r²SCAN+rVV10 gives a freestanding (100)-oriented HfO2 thin film 6 cation layers thick, cut from the ferroelectric orthorhombic Pca2_1 phase (2 Al_Hf (2nd cation layer) + 1 V_O per 1×2 cell, cell area 51 Å², clean slab, polar axis ∥ [001]) (remark: not checked against measurements; the doped film is only metastable) an effective coordination number averaged over Al sites of 4.0, an average Al bond length of 1.790 Å, an average net Bader charge per Al atom of 2.49 e, a shortest Al–Al distance of 4.65 Å, a min. V_O–Al spacing of 2.56 Å and a mean change in the vectors of bonds distant from the dopant sites of 0.03 Å.